First-principles data

Q: What does LAK ΔSCF on r²SCAN geometries give for a Hf atom (bonded to 1 H at 1.99 Å and 6 O at 2.04 to 2.39 Å; bonded to the added H; 2.7 Å into the orthorhombic Hf0.5Zr0.5O2 from the electrode's outer plane that the polarization points towards) at H on O's site (1.9 Å into the orthorhombic Hf0.5Zr0.5O2 from the electrode's outer plane that the polarization points towards) in a stack of TiN(111)–orthorhombic Hf0.5Zr0.5O2–TiN(111) sandwich structure with its oxygen content raised by 5.6 atoms/nm² (remark: atoms' shifts narrowly missed their lab check; one small model of the interface; the oxide has a head-to-head domain wall; without the defect, a final state screened by an electron from the metal, up to 1 eV under the poorly screened one; a final state screened by an electron from the metal, up to 1 eV under the poorly screened one; the frozen core made Hf's shifts 21% too large in test molecules)?
A: The core-level Hf 4f binding-energy shift (relative to the same atom without the defect) is -1.17 eV.

Q: What does rev-vdW-DF2 give for Cl* on F-precovered, Si-terminated tetragonal MoSi2(112) (14.5 F/nm²) (1.24 nm² cell) (remark: the surface itself rearranges; the layer rearranges into a higher form than its reference, and a lower one may exist; the layer has a lower arrangement that the search missed; may include a further rebuilding of the surface)?
A: The net Bader charge on the adsorbate is -0.65 e, the work function change on adsorption is -0.28 eV and the highest harmonic wavenumber of the adsorbate is 353 cm-1.

Q: What does r²SCAN+rVV10 give for the band of the antisymmetric Si-N stretch of NH bonded to two Si (one mode per cell) at the reacting site after the step N-H* + Hf(NMe2)4 → N-Hf(NMe2)3* + HNMe2 on β-Si3N4(0001) with NH2 and NH coverages of 6.0 and 6.0 nm⁻² (1.5 nm² cell) (remark: not checked against measurements; the product may have lower forms)?
A: The infrared intensity (per cell, field normal to the surface) is 0.1 km/mol.

Task: estimate the HSE06 on r²SCAN geometries result for an O atom (bonded to 2 In, 1 Ga and 1 Zn; 3.20 Å from the defect) at an O vacancy (charge +2; the missing O was bonded to 4 In; nearest metals In at 2.1 Å, In at 2.4 Å, In at 2.4 Å, In at 2.7 Å and In at 3.6 Å) in amorphous In-Ga-Zn-O (In:Ga:Zn = 10:1:1) (remark: such values missed their lab check; a learned potential made the glass).
Answer: quadrupole coupling C_Q of ¹⁷O -2.12 MHz

Q: What does r2SCAN give for an extra Ti atom in amorphous HfSiO4 (Fermi level at mid-gap) (remark: not checked against measurements; a learned potential made the glass)?
A: The most stable charge state is 3 e.

Q: What does r2SCAN give for the Rh_Al defect in Y3Al5O12 garnet (on the 16a site with 6 O neighbours at a mean 1.92 Å) (remark: the spin is unsure)?
A: The local moment on the Rh atom (charge +3, in its PAW sphere) is 1.38 μB, the local moment on the Rh atom (charge +2, in its PAW sphere) is 1.19 μB, the local moment on the Rh atom (charge +1, in its PAW sphere) is 0.72 μB, the local moment on the Rh atom (charge -1, in its PAW sphere) is 0.82 μB and the local moment on the Rh atom (charge -2, in its PAW sphere) is 1.72 μB.

Q: What does RPBE give for selenium grain-boundary diffusion along the CSL Σ5 (210)[001] symmetric tilt boundary in face-centred cubic silver (remark: the same calculation in r2SCAN missed its lab check)?
A: The migration barrier of the pair of substitutional Se and a vacancy on Ag sites (along [001]) is 0.53 eV.

Task: estimate the PBEsol on HSE06 geometries result for the (O_i–Ge_Zr) defect complex in m-zirconium dioxide (charge +1, spin 1/2, about C1 symmetry, nucleus: O with 1 O at 1.32 Å, 1 Ge at 1.97 Å and 2 Zr at 2.56 to 2.83 Å, part of the defect, 1.32 Å from the atom with the most spin).
Answer: isotropic ¹⁷O hyperfine coupling a -18.0 MHz, axial ¹⁷O hyperfine coupling b (A∥ = a + 2b) -70.0 MHz, quadrupole coupling eQVzz/h of ¹⁷O -11.9 MHz and net spin on the atom (in its Voronoi cell) 0.393 electrons

Task: estimate the r²SCAN with HSE06 band edges + a polaron self-interaction correction result for the Be_La defect in rhombohedral LAO (R-3c) (remark: such peaks were too low in GaN; this method missed its lab check on levels).
Answer: emission peak if radiative (electron capture at charge 0) 3.36 eV

Task: estimate the PBEsol result for Ru hopping between interstitial positions in rutile stannic oxide (path: the lowest for long-range travel, charge +2) (remark: a change of spin could lower the barrier; a rival form or path lies close; not checked against measurements).
Answer: migration volume (positive if pressure raises the barrier) 2.3 Å³

Task: estimate the PBEsol on HSE06 geometries result for the (La_Zr–La_Zr) defect complex in zircon (ZrSiO4) (charge +2, spin 2, about C2 symmetry, nucleus: O with 1 Si at 1.60 Å, 1 Zr at 2.15 Å and 1 La at 2.46 Å, 2.4 Å from the atom with the most spin, mean of 2 alike) (remark: the defect's images may have set the spin's place).
Answer: isotropic ¹⁷O hyperfine coupling a -0.94 MHz, axial ¹⁷O hyperfine coupling b (A∥ = a + 2b) -5.19 MHz, quadrupole coupling eQVzz/h of ¹⁷O 3.54 MHz and net spin on the atom (in its Voronoi cell) 0.129 electrons

Task: estimate the HSE06-D3(BJ)//r²SCAN+rVV10 with a ωB97M-V cluster correction result for the etch step (*Si)2(*SiCl)GeCl + Cl(g) → (*Si)(*SiCl)GeCl2 + *Si• (Cl• breaking the Ge-Si back bond, from the Ge side; Ge in place of the reacting Si atom) on Si(100)(2×1)-Cl, one Cl atop each dimer atom (1.18 nm² cell) (remark: not checked against measurements; without the halogen atom's spin-orbit coupling).
Answer: adsorption energy before reaction (negative if bound) -0.13 eV and reaction energy (from the separated reactants to the product) -0.99 eV

Task: estimate the TASK on r²SCAN geometries result for InGaZnO4 (R3m) containing 1.4×10²¹ cm⁻³ of Re_Ga defects (11.1% of Ga sites) (crystal with Ga and Zn in separate layers, periodic array of neutral dopants, at the undoped r2SCAN lattice, site symmetry m, no spin-orbit coupling) (remark: not checked against measurements; another form is close in energy, and other methods may prefer it).
Answer: calculated mean energy of the majority-spin Re d level in the gap (above the valence band edge) 1.34 eV, calculated bottom of the majority-spin Re d level in the gap (above the valence band edge) 1.09 eV, calculated top of the majority-spin Re d level in the gap (above the valence band edge) 1.57 eV, filling of the majority-spin Re d level in the gap 100 % and share on Re of the majority-spin Re d level in the gap 64 %

Q: What does PBEsol give for indium and lutetium co-doped AlN, hexagonal BN-like polymorph with planarity enforced, 8.33% and 8.33% of cation sites respectively (stress-free, one quasi-random Al40In4Lu4N48 cell) (remark: not checked against measurements)?
A: The lattice constant a is 3.383 Å and the lattice constant c is 4.303 Å.

Task: estimate the ωB97M-V/SMD//B3LYP-D4 result for the second intermediate in the aqueous cleavage of the Si-O bond of SiF3-OHf(OH)3 (a cluster model of a silicate of Hf) by HF with H3O⁺ (3 further explicit waters, etchant at 1 mol/L, its parts already together, associative path; at this point: adduct).
Answer: Si-O Wiberg bond order (bond to the leaving group) 0.62, intrinsic atomic orbital charge on the central Si 2.07 e and intrinsic atomic orbital charge on the leaving O -0.83 e

Q: What does r2SCAN give for a Ga atom (bonded to 4 O; 3.80 Å from the defect) at interstitial H (charge -1; as H on metal; nearest metals In at 1.7 Å, Ga at 2.6 Å, In at 2.7 Å, Ga at 2.8 Å and Zn at 2.8 Å) in amorphous In-Ga-Zn-O (In:Ga:Zn = 1:4:1) (remark: such values missed their lab check; a learned potential made the glass; usually not the lowest form at this charge)?
A: The quadrupole coupling C_Q of ⁷¹Ga is -12.6 MHz and the field-gradient asymmetry η is 0.77.

Q: What does harmonic transition-state theory on rev-vdW-DF2 give for the reaction HCHO* → HCO* + H* on Ru(0001) precovered with 1.3 COD per nm² (1.59 nm² cell, cod: 1,5-cyclooctadiene) (remark: this method missed its lab check on clean surfaces' barriers)?
A: The log10 of the forward rate constant in s⁻¹ (200 °C) is 12.0, the log10 of the forward rate constant in s⁻¹ (300 °C) is 12.3, the log10 of the forward rate constant in s⁻¹ (400 °C) is 12.4 and the log10 of the backward rate constant in s⁻¹ (300 °C, per site at unit coverages) is 7.4.

Task: estimate the r²SCAN ΔSCF on r²SCAN+rVV10 geometries result for a C atom (in CH3; bonded to 3 H, and to Au of the surface) of the adsorbed product of the step AlMe3 → AlMe2* + Me* on bare Au(111) slab (coverage 0.86 per nm²) (remark: its lab check passed, but had no case like this; the real surface's full reconstruction is left out; the product may have lower forms).
Answer: core-level C 1s binding energy (from the Fermi level, calibrated to one measured line) 282.78 eV

Q: What does rev-vdW-DF2 give for IrCp(CO)2 adsorbed on Ir(111) precovered with 5.6 CO per nm² (1.61 nm² cell) (remark: an adsorbate's ring lies on the surface, and has nearly left its metal)?
A: The net Bader charge on the adsorbate is -0.14 e, the work function change on adsorption is -0.26 eV and the highest harmonic wavenumber of the adsorbate is 3080 cm-1.

Task: estimate the r²SCAN+rVV10 with HSE06 band edges result for the B_As defect in ordered AlSb0.5As0.5 (P-4m2) (an ordered alloy, with the pure elements as reservoirs) (remark: not checked against measurements).
Answer: formation energy with Fermi level in mid gap 3.29 eV and most stable charge with Fermi level in mid gap -2 e

Task: estimate the RPBE//rev-vdW-DF2 result for the reaction Si2H6* → 2 SiH3* on Si-terminated CoSi2(111) precovered with 3.4 acac per nm² (1.49 nm² cell, acac: acetylacetonate) (remark: the layer has a lower arrangement that the search missed; the barrier may be too high, as the path starts above the reactants' lowest state; the surface itself rearranges; the layer rearranges into a higher form than its reference, and a lower one may exist; the barrier may be too low, as DFT didn't follow the whole path; the reactant is unbound in this method, so this means little).
Answer: activation barrier from the adsorbed reactant 2.75 eV

Q: What does optB86b-vdW on r²SCAN geometries give for vacancy-mediated Nb diffusion in RuAl (ruthenium aluminide) (Pm-3m) (on Al's site, paired with a vacancy of Al) (remark: not checked against measurements; activation energies built on it missed their lab check)?
A: The migration barrier (in all three dimensions) is 3.53 eV and the top of the highest hop in which the guest moves (above the lowest guest-vacancy pair) is 3.53 eV.

Task: estimate the r²SCAN on HSE06 geometries result for La on Al's site next to Zr on Al's site in α-Al2O3 (R-3c) (charge 0, spin 1/2, about C3 symmetry, nucleus: O with 3 Al at 1.83 to 1.98 Å and 1 Zr at 2.08 Å, 2.08 Å from the atom with the most spin, mean of 3 alike) (remark: in a test radical the isotropic part was over 25% off the all-electron value).
Answer: isotropic ¹⁷O hyperfine coupling a -1.94 MHz and axial ¹⁷O hyperfine coupling b (A∥ = a + 2b) -2.64 MHz

Q: What does HISS give for Os on Ga's site in β-Ga2O3 (C2/m) (on the Ga site with 6 O neighbours at a mean 2.00 Å, net spin 3 μB at charge +2 and 2 μB at charge +1) (remark: from an extrapolated curve; such barriers missed their lab check, and real ones can be far lower)?
A: The classical capture barrier from the configuration-coordinate curves (electron capture at charge +2) is 1.13 eV.

Task: estimate the rev-vdW-DF2 result for an ordered monolayer of the carboxylic acid C13H23F3O2 (R-COOH → RCOO* + ½ H2, R = 12,12,12-trifluorododecyl) on adsorbate-free Ni(111) surface (remark: this kind of calculation missed its lab check).
Answer: packing density with the lowest energy per molecule (out of 3.21, 3.85 and 4.81) 3.21 molecules/nm²

Task: estimate the harmonic transition-state theory on r²SCAN+rVV10//rev-vdW-DF2 result for the reaction Cu(hfac)(vtms)* → Cu(hfac)* + vtms* on Al-terminated θ-CuAl2(001) precovered with 5.5 C2H5 per nm² (1.83 nm² cell, hfac: hexafluoroacetylacetonate, vtms: vinyltrimethylsilane, SiC5H12) (remark: the same calculation in rev-vdW-DF2 missed its lab check on clean surfaces' barriers; the surface itself rearranges; no saddle was found on the path; may be too fast, as any rise to the separated fragments isn't counted).
Answer: log10 of the reaction probability per collision from the gas (300 °C, if the layer doesn't block it) -7.6

Q: What does HSE06 ΔSCF on r²SCAN geometries give for an O atom (of a hydroxyl; neighbours Ga at 1.87 Å (which has 4 O), Zn at 2.16 Å (5 O); H at 0.971 Å; 0.97 Å from the defect) at interstitial H (charge -1; as a hydroxyl; nearest metals Ga at 2.3 Å, Zn at 2.6 Å, Zn at 2.7 Å, Ga at 2.7 Å and Ga at 3.4 Å) in Ga-Zn-O in the amorphous phase (Ga:Zn at. ratio 1:5) (remark: a learned potential made the glass; metals trap two of the electrons, and in HSE06 such forms are almost never as stable as charge +1; without the cell's charged background, about 0.2 eV higher per unit of positive charge)?
A: The core-level O 1s binding-energy shift (relative to its element's mean in the defect-free film) is 1.04 eV.

Q: What does r2SCAN give for an O atom (bonded to 2 In and 1 Zn; 2.61 Å from the defect) at an O vacancy holding two H (charge 0; as two H on metals; the missing O was bonded to 3 In; nearest metals In at 2.1 Å, In at 2.2 Å, In at 2.2 Å, In at 3.0 Å and In at 3.4 Å) in amorphous In-Ga-Zn oxide (In:Ga:Zn = 4:1:1) (remark: such values missed their lab check; a learned potential made the glass)?
A: The quadrupole coupling C_Q of ¹⁷O is 6.58 MHz and the field-gradient asymmetry η is 0.39.

Q: What does DD-PBE0 on HSE06 geometries give for C on O's site next to Y on Zr's site in HfZrO4 (Pc) (polar orthorhombic phase, Hf and Zr in alternate (001) planes, charge +2, spin 1/2, on the O site with 2 Hf and 2 Zr at a mean 2.19 Å, about C1 symmetry, nucleus: C with 2 O at 1.38 to 1.39 Å, 1 Hf at 2.26 Å and 2 Zr at 2.34 to 2.75 Å, part of the defect and with the most spin)?
A: The isotropic ¹³C hyperfine coupling a is 68.9 MHz, the axial ¹³C hyperfine coupling b (A∥ = a + 2b) is 62.3 MHz and the net spin on the atom (in its Voronoi cell) is 0.557 electrons.

Task: estimate the LAK with a full core hole on r²SCAN geometries result for an O atom (neighbours Ga at 1.85 Å (which has 4 O), Ga at 1.87 Å (4 O), Ga at 1.91 Å (4 O); 2.35 Å from the defect) at an O vacancy (charge +2; the missing O was bonded to 4 Ga; nearest metals Ga at 2.1 Å, Ga at 2.1 Å, Ga at 2.1 Å, Ga at 2.2 Å and Ga at 3.3 Å) in In-Ga-O in the amorphous phase (In:Ga at. ratio 1:2) (1 eV broadening, energy scale calibrated to ZnO's measured peak) (remark: not checked against measurements; a learned potential made the glass).
Answer: peak cross-section of the O K-edge absorption (1st of 4 peaks) 1.00 Mb, peak cross-section of the O K-edge absorption (2nd of 4 peaks) 0.91 Mb, peak cross-section of the O K-edge absorption (3rd of 4 peaks) 0.79 Mb and peak cross-section of the O K-edge absorption (4th of 4 peaks) 0.53 Mb

Q: What does r2SCAN give for a Zn atom (bonded to 4 O; to 5 O without the defect; 2.24 Å from the defect) at an O vacancy (charge +2; the missing O was bonded to 1 In and 3 Zn; nearest metals Zn at 2.2 Å, In at 2.3 Å, Zn at 2.3 Å, Zn at 2.5 Å and Zn at 3.3 Å) in In-Zn-O in the amorphous phase (In:Zn at. ratio 1:5) (remark: such values missed their lab check; a learned potential made the glass; the sign means little, as η is near 1)?
A: The quadrupole coupling C_Q of ⁶⁷Zn is -20.1 MHz and the field-gradient asymmetry η is 1.

Q: What does RPBE//rev-vdW-DF2 give for the reaction P(CH3)3* → P(CH3)2* + CH3* on Al/Cu-terminated η2-CuAl(001) (axes b < c < a)?
A: The activation barrier from the adsorbed reactant is 1.86 eV and the energy of the transition state relative to the gas-phase reactant is 1.24 eV.